Computed values

With PBEsol, we obtain for Mg2Ir3Sb in P-3m1 an elastic constant C44 of 50.42 GPa, a Poisson's ratio (Hill average) of 0.355, a longitudinal speed of sound in a polycrystal of 4.387 km/s, a transverse speed of sound in a polycrystal of 2.081 km/s and an elastic Debye temperature of 280.9 K.